First-principles data

BN (space group F-43m), interstitial Fe, charge -1, 1 unpaired electron, no free-carrier scattering by PBEsol (partly with r2SCAN force constants) + T-matrix and Boltzmann transport (remark: the same calculation in r2SCAN missed its lab check on dopants that give free carriers; the defect's scattering is probably a little low; leaves out scattering by the defect's spin or reorientation; may not be converged in the phonon mesh; from a small supercell, whose images affect the defect strongly; sensitive to a small gap between the defect's levels) → κ$_L$ at 300 K with 1 × 10¹⁷ defects/cm³ 864 W/mK, k$_L$ (300 K, defect conc. 1e18 cm⁻³) 818 W/mK, phononic thermal conductivity at 300 K with 1 × 10¹⁹ defects per cubic centimetre 580 W/mK, 300 K lattice thermal conductivity at a defect density of 1E20 cm-3 212 W/mK
hydroxylated α-Al$_2$O$_3$(0001) with 15.3 bridging OH/nm², reaction O-AlEt2* + O3 → O-AlEt(OOOEt)* (oxidant's insertion; following O-H* + AlEt3 → O-AlEt2* + C2H6; the grafted Al is bonded to one O and one OH of the surface), cell cross-section 1.37 nm² parallel to the surface by r2SCAN+rVV10 (remark: not checked against measurements) → overall reaction energy, from the separated reactants to the product -4.06 eV
the reaction Si2H6* → SiH3SiH2* + H* on Mo(321) precovered with 10.8 F per nm², 1.11 nm² cell by rev-vdW-DF2 (remark: this method missed its lab check on clean surfaces' barriers; the saddle is mainly another motion than the bond's breaking) → apparent activation barrier, referenced to the gas-phase reactant -1.22 eV
elemental silicon, $\mathrm{Li_{i}}$-$\mathrm{Zn_{Si}}$ complex, charge 0, spin 1/2, about C1 symmetry, nucleus: Zn with 4 Si at 2.31 to 2.50 Å and 1 Li at 2.38 Å, part of the defect, 2.5 Å from the atom with the most spin by HSE (remark: probably depends on the cell's size; the isotropic part lacks core polarization) → ⁶⁷Zn principal hyperfine coupling constant (smallest in magnitude) 3.32 MHz, ⁶⁷Zn HFC tensor eigenvalue of intermediate magnitude -18.2 MHz, largest-magnitude principal value of the ⁶⁷Zn hyperfine tensor -20.5 MHz
the reaction CH3OH* → CH3O* + H* on Ru(10-15) precovered with 0.6 cymene per nm², 1.69 nm² cell, cymene: p-cymene by r2SCAN+rVV10//rev-vdW-DF2 (remark: not checked against measurements; the search may have missed a lower arrangement of the layer) → reaction energy E$_{rxn}$, non-interacting separate adsorbates -1.11 eV
zinc blende Ge$_{0.5}$Si$_{0.5}$ (space group F-43m), $\mathrm{C_{i}}$ defect, ordered model, q = +1, S = 1/2, without phonon-carrier scattering, n$_{def}$ = 1×10²⁰ cm⁻³ by HSE06 (partly with r2SCAN force constants) + T-matrix and Boltzmann transport (remark: the same calculation in r2SCAN missed its lab check on dopants that give free carriers; leaves out scattering by the defect's spin or reorientation; from a small supercell, whose images affect the defect strongly; the real, disordered material conducts heat much less well) → average rate of phonon scattering by defects at 0.5 THz 0.035 ns⁻¹, average rate of phonon scattering by defects at 1 THz 0.72 ns⁻¹, average rate of phonon scattering by defects at 1.5 THz 7.4 ns⁻¹, average rate of phonon scattering by defects at 2 THz 94 ns⁻¹, average rate of phonon scattering by defects at 3 THz 70 ns⁻¹, average rate of phonon scattering by defects at 4 THz 56 ns⁻¹
XeF$_2$ on clean monoclinic HfO$_2$(001), coverage 0.95 per nm², reacted: split into Xe (on Hf) and 2 × F (on Hf), 2 Xe-F bonds opened by r2SCAN+rVV10 (remark: not checked against measurements; the surface is metastable, as it has a lower form; other products may be lower) → energy of reactive adsorption from the gas phase, negative for exothermic adsorption -4.75 eV
Re on Mo's site beside O on Te's site in free-standing monolayer 2H-MoTe2 by HSE (remark: such values missed their lab check) → trap level E$_t$ − E$_v$ (+/0) 0.63 eV, donor ionization energy (+/0) 0.94 eV, defect level ε(+1/0) with respect to the vacuum level -4.58 eV, acceptor ionization energy (0/-) 1.39 eV, trap depth E$_c$ − E$_t$ (0/-) 0.18 eV, defect level ε(0/-1) with respect to the vacuum level -3.83 eV
luzonite-type Ga$_{0.75}$Al$_{0.25}$As, $\mathrm{Si_{i}}$ defect, ordered alloy, under the most favorable growth conditions for the defect, Δμ_Si = 0 eV relative to the elemental phase by r2SCAN with HSE06 band edges (remark: a lower state may be missing; the guest may have taken a host atom's site; an unsure finite-size correction; not checked against measurements) → formation energy in the +4 charge state with the Fermi level at the valence band maximum 2.30 eV
AlN(0001), with three F for every four top Al atoms, C atom (bonded to 3 H and In; C-In 2.14 Å) of intact adsorbed InMe3, coverage 1.00 per nm² by r2SCAN on r2SCAN+rVV10 geometries (remark: the slab has an unscreened polarization field; partly dissociated, with a bond stretched by over 18%; at best metastable, as a reacted form is lower; a bond of the surface opens) → Bader effective charge of carbon in the ground state -0.61 e, QTAIM charge of C in the presence of the core hole, including the hole's charge -1.37 e, screening electrons gained by the adsorbate with the core hole (Bader count, which overstates charge transfer) 0.16
an N vacancy with added F near the interface of Si2N2O on Si(001), 0.2 Å into the Si from interface 1 by HSE (remark: one site in one model; this method missed its lab check) → one third of the trace of the 29Si hyperfine tensor A, atom with the most spin, charge state -1 -237.9 MHz
reaction 10 HfCp2Cl2(g) + 2 Si2Cl6(g) + 57/2 H2(g) → Hf5Si4(s) + 5 HfCl4(g) + 85/2 C2H2(g) + 15 CH4(g) + 12 HCl(g) by optB88-vdW//rev-vdW-DF2 (remark: this method missed its lab check, putting depositions too far uphill) → electronic energy of reaction 96.65 eV, free energy of reaction, ΔG$_r$, at 200 °C and a partial pressure of 1 bar for each gas 64.98 eV, free energy of reaction, ΔG$_r$, at 300 °C and a partial pressure of 1 bar for each gas 58.57 eV, free energy of reaction, ΔG$_r$, at 400 °C and a partial pressure of 1 bar for each gas 52.22 eV
interstitial H near the interface of nitrided SiO2 on Si0.75Ge0.25(110) strained to Si, within amorphous SiO$_2$, 5.1 Å off interface 2, attached to 1 O in charge state q = +1, to 1 Si in charge state q = -1 by HSE (remark: one site in one model; its depth differs with its charge; this method missed its lab check) → +1/-1 trap level above the Si$_{0.75}$Ge$_{0.25}$ valence band edge 0.51 eV, E$_C$ − E$_t$ (+1/-1, Si$_{0.75}$Ge$_{0.25}$) 0.38 eV, E$_t$ − E$_v$ (+1/-1), a-SiO$_2$ 4.35 eV, thermodynamic transition level (+1/-1), energy below the conduction band minimum of amorphous SiO$_2$ 3.12 eV
self-trapped holes (a peroxide at charge +2) in amorphous In-Ga oxide (In:Ga = 1:5), on atoms within a few Å of an O site at the top of the valence band, originally bonded to Ga at 1.77 Å, Ga at 1.78 Å by HSE (remark: a learned potential made the glass; not checked against measurements, and a related check on crystals missed; a single hole may be bound too weakly; one site in one model) → effective correlation energy U -0.52 eV
gaseous BCl2(NEt2), name: dichloro(diethylamino)borane by G0W0@ωB97X-D3(BJ)//ωB97X-D3(BJ) → binding energy of the occupied level numbered 7 from the HOMO, degenerate sets counted once 13.2 eV, binding energy of the occupied level numbered 8 from the HOMO, degenerate sets counted once 13.6 eV, binding energy of the occupied level numbered 9 from the HOMO, degenerate sets counted once 14.0 eV, binding energy of the occupied level numbered 10 from the HOMO, degenerate sets counted once 14.1 eV, binding energy of the occupied level numbered 11 from the HOMO, degenerate sets counted once 14.9 eV, binding energy of the occupied level numbered 12 from the HOMO, degenerate sets counted once 15.4 eV
indium monophosphide, $\mathrm{Ni_{In}}$ defect, q = -1, 2 unpaired spins by r²SCAN → on-site IFC of Ni (softest axis) 6.5 eV/Å², middle eigenvalue of the on-site force-constant matrix of Ni 6.5 eV/Å², on-site force constant of Ni along the stiffest direction 8.4 eV/Å²
the reaction SiH2I2* → SiHI2* + H* on Co/Si-terminated CoSi(100) precovered with 2.6 acac per nm², 1.56 nm² cell, acac: acetylacetonate by RPBE//rev-vdW-DF2 → reverse E$_a$ relative to isolated adsorbed products 0.14 eV, apparent activation barrier, referenced to the gas-phase reactant 0.36 eV
orthorhombic (Pca2_1) ZrO$_2$(001) ferroelectric capacitor with W(110) electrodes at zero bias, 8 cation planes thick, bcc W strained to fit the film, abrupt single-domain model, polarization counted from cubic fluorite, with 1/2 H added for each outermost cation at its top interface, polarized away from the top interface, at the interface that the polarization points away from by r2SCAN+rVV10 (remark: not checked against measurements) → surface density of contacts between the film's H and the electrode's W 7.5 per nm², minimum distance between H in the film and W in the electrode 1.78 angstrom, interatomic distance averaged over H(film)···W(electrode) contacts 1.95 angstrom, surface density of contacts between the film's O and the electrode's W 17.5 per nm², minimum distance between O in the film and W in the electrode 2.03 angstrom, interatomic distance averaged over O(film)···W(electrode) contacts 2.16 angstrom
a-InGaZnO (In:Ga:Zn = 1:4:1), Ga atom (bonded to 5 O at 1.85 to 1.98 Å), quenched sample no. 3, free of defects by r²SCAN (remark: such values missed their lab check; a learned potential made the glass) → ⁷¹Ga quadrupole coupling constant (C_Q) 18.2 MHz, electric-field-gradient (EFG) asymmetry η 0.01
Mn interstitial in hydrogenated amorphous silicon carbonitride (a-SiCN:H, 39 at.% H), net charge +1, mean of per-cell minimum-energy sites by r²SCAN (remark: the glass is a bond-switching model) → Bader charge of Mn 1.14 e, net magnetic moment (spin) 4 μ_B
uncovered β-Mo$_2$N (001) surface, ordered monolayer of the carboxylic acid C5H10O2 (R-COOH → RCOO* + ½ H2, R = butyl), 5.54 molecules per square nanometre, with 1 in the computational cell by r2SCAN+rVV10 on rev-vdW-DF2 geometries (remark: not checked against measurements; r2SCAN+rVV10's magnetism here may be an artefact) → bare-substrate work function 3.81 eV
oxygen vacancy near the Al$_2$SiO$_5$/GaN(0001) interface, 5.0 Å into amorphous Al$_2$SiO$_5$ from interface 1 (Ga face, (0001), of GaN against Al$_2$SiO$_5$), site bonded to 2 Al + 1 Si by r²SCAN (remark: one site in one model; a metastable level in HSE06; the same calculation in HSE06 missed its lab check) → +1/0 trap level above the GaN valence band edge 1.57 eV
monoclinic (P21/c) HfO2 with Tm on 6.25% of the cation sites and compensating vacancies on 1.56% of the O sites, stress-free, one quasi-random Hf30Tm2O63 cell by HSE (remark: not checked against measurements; 4f levels left out) → theoretical energy band gap (counting any defect levels) 5.18 eV
interstitial H in amorphous In-Sb-O with an In/Sb atomic ratio of 5/1, 9 electron-trapping sites sampled, Fermi level at the CBM by HSE06 (relaxed in HSE06) (remark: a learned potential made the glass; not checked against measurements) → share of sites most stable in charge state +1 100 %
zinc-blende AlP (space group F-43m), interstitial H, charge -1 by HSE (remark: rough, as an atom is too loosely held to be harmonic) → H–Al bond-stretching force constant (2 nearest Al neighbours) 0.0 eV/Å², H–Al stretching force constant for the 3rd to 4th nearest Al atoms -0.9 eV/Å², k$_{stretch}$(H–P) for the nearest P 1.7 eV/Å², H–P stretching force constant for the 2nd to 5th nearest P atoms 1.2 eV/Å², spring constant along the line from hydrogen to the 6th closest phosphorus atom 0.8 eV/Å²
amorphous In-Ga oxide (In:Ga = 3:1), O atom (bonded to 4 In; 2.80 Å from the defect) at an O vacancy (charge +2; the missing O was bonded to 3 In and 1 Ga; nearest metals In at 2.0 Å, In at 2.0 Å, Ga at 2.2 Å, In at 2.6 Å and Ga at 3.7 Å) by HSE06 on r2SCAN geometries (remark: such values missed their lab check; a learned potential made the glass) → oxygen-17 quadrupolar coupling C_Q 6.99 MHz
RuTi (space group Pm-3m), Cd migration by the vacancy mechanism, on Ru's site, paired with a vacancy of Ru by PBEsol on r2SCAN geometries (remark: the same calculation in r2SCAN missed its lab check; an upper bound) → extrinsic diffusion activation energy (fixed vacancy concentration) 3.90 eV
(0001)-oriented β-Si$_3$N$_4$ covered by NH$_2$ and NH species at respective areal densities of 6.0 and 6.0 per nm², etch step (*N)SiF3 + HCl(g) + NH3(g) → *NH + NH3(g) + SiClF3(g) (HCl breaking the last Si-N back bond, with NH3 as the proton's relay; once the site has reacted with 2 HF), computational cell spanning 1.50 nm² in the surface plane by transition-state theory on HSE06-D3(BJ)//r2SCAN+rVV10 (remark: r2SCAN+rVV10 missed its lab check on barriers; a higher saddle may lie on the way; a proton is already shared or passed in the adsorbed state; the products lie above the transition state) → decadic logarithm of the barrier-crossing rate constant in s⁻¹ from the adsorbed state at 25 °C -11.1, decadic logarithm of the barrier-crossing rate constant in s⁻¹ from the adsorbed state at 250 °C -1.0, decadic logarithm of the barrier-crossing rate constant in s⁻¹ from the adsorbed state at 600 °C 4.3
the reaction SiCl3N(C(CH3)(NCH3))(CH3)* → Me-amd* + SiCl3* on Sc/Si-terminated ScSi(010) (axes c < a < b), Me-amd: N,N'-dimethylacetamidinate by optB88-vdW//rev-vdW-DF2 (remark: the same calculation in rev-vdW-DF2 missed its lab check; only an estimate, as no saddle converged; a reactant or product has no intact minimum) → apparent activation barrier, referenced to the gas-phase reactant -1.92 eV
As dangling bond backed by one each of As, Ga and In, with a NH$_2$ group added, near the interface of Al$_2$O$_3$ on As-terminated In$_{0.5}$Ga$_{0.5}$As(001), 1.3 Å into In$_{0.5}$Ga$_{0.5}$As from its As-terminated (001) underside, which forms interface 2 with Al$_2$O$_3$ by r²SCAN (remark: one site in one model; the passivant also bonds to other atoms; its depth differs with its charge; this method missed its lab check) → N–H separation at charge state 0 1.033 angstrom, N-H stretch harmonic vibrational frequency in the 0 charge state 3178 1/cm, anharmonic N-H stretch LVM frequency, charge state 0 2938 1/cm, harmonic ω(N-D) at charge state 0 2322 1/cm, anharmonic N-D LVM wavenumber, q = 0 2195 1/cm
a-Al$_2$O$_3$/a-SiO$_2$ stack, O atom (bonded to 4 Al at 1.82 to 2.04 Å; 4.3 Å from the defect's centre; 5.4 Å into the amorphous Al2O3 from the interface) at an O vacancy (charge +2; 3.7 Å into the amorphous Al2O3 from the interface) in a stack by HSE06 ΔSCF (remark: atoms' shifts narrowly missed their lab check; one small model of the interface; includes a wider rearrangement of the stack) → O 1s chemical shift from the average binding energy in the bulk-like region of the amorphous Al$_2$O$_3$ in the absence of the defect 1.23 eV
bare (111)-oriented aluminum surface, ordered monolayer of the carboxylic acid C13H10O2 (R-COOH → RCOO* + ½ H2, R = biphenyl-4-yl), 3.63 molecules per square nanometre, with 1 in the computational cell by rev-vdW-DF2 (remark: not checked against measurements; a thicker slab binds a little more weakly) → per-molecule reaction energy ΔE$_r$ (from the uncoated surface and gaseous reactant, ΔE$_r$ < 0 favorable) -2.40 eV, grafting energy per unit area from the vapour onto the ungrafted surface (negative = favourable) -8.7 eV/nm²